Simulation summary

crystal & symmetry & system & theory & substitution energy E$_{sub}$ [eV] \\
\hline
ordered In$_{0.625}$Ga$_{0.375}$P$_{0.5}$As$_{0.5}$ & #160 & silicon atom occupying a phosphorus lattice site (site 3 of 4), site fraction 1/12 & DFT-r2SCAN & 1.9 \\